[hybrid DFT (HSE06)] Al3GaP4S12Se4 [P1] (remark: doubtful: it includes the strain energy of another functional's geometry): formation energy = -0.56 eV per atom
[DFT (PBEsol)] HfCu4Zn [F-43m]: formation energy = -0.17 eV per atom
[DFT (r2SCAN)] ScHf2As [Cmcm]: formation energy = -0.72 eV per atom
[hybrid DFT (HSE06)] PbSi7C3Ge5 [R3m] (remark: doubtful: it includes the strain energy of another functional's geometry): formation energy = 0.43 eV per atom
[PET-OMAD-S (machine-learned potential)] BeMg3S4 [I-42m]: formation energy = -1.31 eV per atom
[rSCAN] MnFe [P6mm] (remark: doubtful: it includes the strain energy of another functional's geometry): formation energy = 0.19 eV per atom
[SevenNet-l3i5 (machine-learned potential)] VFeCoRh [Pmmm]: formation energy = -0.18 eV per atom
[hybrid DFT (HSE06)] PtCo2GeSi2 [Amm2]: formation energy = -0.14 eV per atom
[MACE-MPA-0 (machine-learned potential)] CoAl2 [Fm-3m]: formation energy = -0.29 eV per atom
[DFT (r2SCAN)] MnCr2TiSe6 [R3]: formation energy = -0.92 eV per atom
[LAK] Pd2S3 [R-3m] (remark: doubtful: it includes the strain energy of another functional's geometry): formation energy = -0.12 eV per atom
[rev-vdW-DF2] HfPt2S2Se4 [P-3m1]: formation energy = -0.81 eV per atom
[SCAN+rVV10] InGaNAs [Pmm2] (remark: doubtful: it includes the strain energy of another functional's geometry): formation energy = -0.06 eV per atom
[DFT (r2SCAN)] Ca2Ni3CuSnSi [P3m1]: formation energy = -0.35 eV per atom
[DFT (PBEsol)] Pb2ZnSn3S6 [C2/m]: formation energy = -0.48 eV per atom
[hybrid DFT (HSE06)] AgHgPS4 [I-4]: formation energy = -0.27 eV per atom
[DFT (LDA)] ZrSn4S7Se3 [P3m1] (remark: doubtful: it includes the strain energy of another functional's geometry): formation energy = -0.67 eV per atom
[PET-OMAD-S (machine-learned potential)] TaNbW2Si4C8 [Cm]: formation energy = 0.12 eV per atom
[rVV10] C10H6I2N2O4 [P-1]: formation energy = -0.30 eV per atom
[SevenNet-0 (machine-learned potential)] BaCa2ScO4F [I4/mcm]: formation energy = -3.16 eV per atom
[DFT (PBEsol)] TaMoSi3C5 [R3m]: formation energy = 0.12 eV per atom
[DFT (PBEsol)] Cs6BiSbSe6 [R3m]: formation energy = -0.91 eV per atom
[DFT (r2SCAN)] In5GaAlP7 [R3m]: formation energy = -0.42 eV per atom
[DFT (PBEsol)] CsMg4SbBi2 [P4/mmm]: formation energy = -0.43 eV per atom
[hybrid DFT (HSE06)] NbAl3CN3 [P3m1] (remark: doubtful: it includes the strain energy of another functional's geometry): formation energy = -0.75 eV per atom
[DFT (PBEsol)] LaCrH6 [R-3m]: formation energy = -0.23 eV per atom
[DFT (r2SCAN)] TiNb5NiPt [Pmm2]: formation energy = -0.32 eV per atom
[OFR2] LaRuGe2 [P2_1/m] (remark: doubtful: it includes the strain energy of another functional's geometry): formation energy = -0.73 eV per atom
[PET-MAD-S 1.6 (machine-learned potential)] Sr2CN2Cl2 [P-3m1]: formation energy = -1.77 eV per atom
[DFT (LDA)] SnSi2C2 [R3m] (remark: doubtful: it includes the strain energy of another functional's geometry): formation energy = 0.32 eV per atom
[DFT (PBEsol)] AlGa4NAs4 [R3m]: formation energy = -0.25 eV per atom
[hybrid DFT (HSE06)] Sr2NiO3Br [P4/nmm]: formation energy = -2.11 eV per atom